DFT results

SrP$_3$N$_6$H [P2$_1$/c] by r2SCAN shifted to the HSE06 gap -> refractive index at 589 nm at 14° to the c axis 1.93, refractive index n along [010] at λ = 589 nm 1.95, RI at 589 nm (vibration direction 26° from a) 1.95
LiTlUSe$_3$ [Cmcm] by r2SCAN+rVV10 shifted to the HSE06 gap -> refractive index along the a axis at 589 nm 2.87, refractive index n along [010] at λ = 589 nm 2.64, refractive index n$_c$ at 589 nm 2.85
RhI$_2$Br [C2/m] by r2SCAN+rVV10 shifted to the HSE06 gap -> refractive index at 589 nm at 38° to the c axis 2.89, refractive index n along [010] at λ = 589 nm 3.28, RI at 589 nm (vibration direction 20° from a) 3.40
CaCoNpO6 [P-31c] by r2SCAN+U shifted to the HSE06 gap -> refractive index at 589 nm (E ⊥ c) 2.40, refractive index n$_c$ at 589 nm 2.14
Pb$_2$PdF$_6$ [Cmce] by r2SCAN shifted to the HSE06 gap -> refractive index along the a axis at 589 nm 1.82, refractive index n along [010] at λ = 589 nm 1.79, refractive index n$_c$ at 589 nm 1.79
CsNa$_3$U$_4$Mo$_2$O$_{20}$ [P-1] by r2SCAN shifted to the HSE06 gap+SOC -> refractive index at 589 nm at 10° to the c axis 1.98, RI at 589 nm (vibration direction 18° from a) 1.99, refractive index at 589 nm for light polarized at 17° to b 2.00
La$_3$MoO$_7$ [P2$_1$2$_1$2$_1$] by r2SCAN+U shifted to the HSE06 gap -> refractive index along the a axis at 589 nm 2.30, refractive index n along [010] at λ = 589 nm 2.31, refractive index n$_c$ at 589 nm 2.41
BaCaMo$_2$O$_8$ [I-4m2] by r2SCAN shifted to the HSE06 gap -> refractive index at 589 nm (E ⊥ c) 1.88, refractive index n$_c$ at 589 nm 1.99
KLuPo2 [P63/mmc] by r2SCAN+rVV10 shifted to the HSE06 gap -> refractive index at 589 nm (E ⊥ c) 3.39, refractive index n$_c$ at 589 nm 2.93
AuAlS$_2$ [Ibam] by r2SCAN+rVV10 shifted to the HSE06 gap -> refractive index along the a axis at 589 nm 2.69, refractive index n along [010] at λ = 589 nm 2.45, refractive index n$_c$ at 589 nm 3.00
K3PrY2Te6 [C2/m] by r2SCAN+rVV10 shifted to the HSE06 gap -> index of refraction at 589 nm for light polarized perpendicular to the ab-plane 2.58, refractive index n along [010] at λ = 589 nm 2.88, refractive index along the a axis at 589 nm 2.88
Ba$_{11}$Nb$_6$S$_{28}$ [P1] by r2SCAN+rVV10 shifted to the HSE06 gap -> refractive index at 589 nm at 22° to the c axis 3.29, RI at 589 nm (vibration direction 44° from a) 3.43, refractive index at 589 nm for light polarized at 28° to b 3.43